Calculated properties

Crystal & Space group & Method & Result \\
\hline
Sc2SnPo4 & C2/m & r2SCAN+rVV10 & mean Sc Bader volume 12.7 Å³; mean Sn Bader volume 27.2 Å³; mean Po Bader volume 46.2 Å³ \\
Mg3Ag2Ga4 & C2/m & r²SCAN & mean Bader charge on magnesium atoms 1.58 e; mean Bader charge on silver atoms -1.10 e; mean Bader charge on gallium atoms -0.63 e \\
SrRh5As2 & Immm & r²SCAN & plasma frequency ωp 3.48 eV; square root of the mean-square Fermi velocity 3.92 ×10⁵ m/s; ρ·λ 17.6 ×10⁻¹⁶ Ω m²; lowest free-carrier plasma energy 3.08 eV; largest principal plasma frequency 3.87 eV; resistivity × MFP along the best axis 14.8 ×10⁻¹⁶ Ω m² \\
cadmium diarsenide & I4_122 & r2SCAN+rVV10 & bulk/shear modulus ratio 2.18; longitudinal acoustic velocity 3.63 km s⁻¹; shear sound velocity 1.94 km s⁻¹; average speed of sound 2.17 km s⁻¹; Debye temperature θD 221 K; lower limit of lattice thermal conductivity 0.49 W/(m·K) \\
ScV2O6 & Cm & r2SCAN+U & bulk/shear modulus ratio 3.81; longitudinal acoustic velocity 6.84 km s⁻¹; shear sound velocity 3.02 km s⁻¹; average speed of sound 3.40 km s⁻¹; Debye temperature θD 453 K; lower limit of lattice thermal conductivity 1.4 W/(m·K) \\
Ni4As3SeS4 & R3 & r²SCAN & nickel 3d density of states at the Fermi energy per eV per nickel atom 0.48; arsenic 4s density of states at the Fermi energy per eV per arsenic atom 0.055; arsenic 4p density of states at the Fermi energy per eV per arsenic atom 0.20; selenium 4p density of states at the Fermi energy per eV per selenium atom 0.15; sulfur 3p density of states at the Fermi energy per eV per sulfur atom 0.19 \\
Sr2Rh2Si & C2/c & r²SCAN & strontium 4d density of states at the Fermi energy per eV per strontium atom 0.32; rhodium 4d density of states at the Fermi energy per eV per rhodium atom 0.44; silicon 3p density of states at the Fermi energy per eV per silicon atom 0.64 \\
Ba4Cu3Si20 & Pm-3n & r²SCAN & minimum copper–silicon bond distance d_min 2.37 Å; shortest Si–Si distance 2.37 Å; minimum barium–silicon bond distance d_min 3.29 Å \\